formula & symmetry & functional & result \\
\hline
YSc4AlN6 & Cm & PBE & average bond length from Sc to its 6 closest atoms 2.264 angstrom; average bond length from Al to its 6 closest atoms 2.214 angstrom \\
orthorhombic Ti2ScN3 & Immm, orthorhombic & PBE & average bond length from Sc to its 6 closest atoms 2.192 angstrom \\
orthorhombic ScZr2N3 & Immm, orthorhombic & PBEsol & average bond length from Sc to its 6 closest atoms 2.254 angstrom \\
ScAlNb2O8 & C222 & r2SCAN & average bond length from Sc to its 6 closest atoms 2.097 angstrom \\
monoclinic Al2InSc3Y2N8 & Pm, monoclinic & PBEsol & average bond length from Sc to its 6 closest atoms 2.246 angstrom; average bond length from In to its 6 closest atoms 2.310 angstrom \\
monoclinic InAlSc4N6 & Cm, monoclinic & PBE & average bond length from Sc to its 6 closest atoms 2.243 angstrom; average bond length from Al to its 6 closest atoms 2.158 angstrom \\
monoclinic Ga4AlScY2N8 & C2/m, monoclinic & PBEsol & average bond length from Sc to its 6 closest atoms 2.248 angstrom; average bond length from Al to its 6 closest atoms 2.113 angstrom \\
monoclinic AlSc3N4 & C2/m, monoclinic & PBE & average bond length from Sc to its 6 closest atoms 2.229 angstrom \\
monoclinic NbTaSc2O8 & Cm, monoclinic & PBEsol & average bond length from Sc to its 6 closest atoms 2.107 angstrom \\